First-principles data

crystal	case	theory	remark	¹⁷O quadrupole coupling C_Q (eQV_zz/h) [MHz]
low-density a-InGaZnO$_4$ model with ρ = 4.75 g·cm⁻³	O atom (bonded to 1 In and 3 Zn; 3.38 Å from the defect) at an O vacancy (charge +2; the missing O was bonded to 1 In, 1 Ga and 1 Zn; nearest metals Ga at 2.1 Å, In at 2.5 Å, Zn at 2.5 Å, In at 3.3 Å and Ga at 3.4 Å)	HSE06 on r2SCAN geometries	such values missed their lab check; a learned potential made the glass	-1.66
glassy Ga$_2$O$_3$	O atom (bonded to 3 Ga; 3.15 Å from the defect) at interstitial H (charge -1; as a hydroxyl; nearest metals Ga at 2.5 Å, Ga at 2.5 Å, Ga at 2.8 Å, Ga at 3.0 Å and Ga at 3.0 Å)	LAK on r2SCAN geometries	such values missed their lab check; a learned potential made the glass; metals trap two of the electrons, and in HSE06 such forms are almost never as stable as charge +1; includes a lasting rearrangement of the glass	5.14